First-principles data

DFT (PBEsol) gives a neutral Zn antisite on the Pd site (Zn(Pd)) in SrPdZnGa₂ (I4̄m2) (25-atom cell) a mean density of states in a window of roughly ±0.4 eV centred on E_F of 0.469 states/eV per atom. r2SCAN meta-GGA predicts that a Mg atom occupying an Ir lattice site (Mg(Ir)) in A15 Cr₃Ir (12.5% Mg) has a mean density of states in a window of roughly ±0.4 eV centred on E_F of 1.192 states/eV per atom. HSE06 hybrid DFT gives a neutral Mn vacancy in YMnC2 (P63/mmc) (32-atom cell) a mean density of states in a window of roughly ±0.4 eV centred on E_F of 0.208 states/eV per atom, a spin polarization near the Fermi level of -28.05 %, a cell spin magnetic moment of 22.72 μB and a max. atomic spin moment m_s of 3.507 μB. DFT-LDA predicts that Cu₂GeS₃ (Imm2) has a mean density of states in a window of roughly ±0.4 eV centred on E_F of 0.124 states/eV per atom.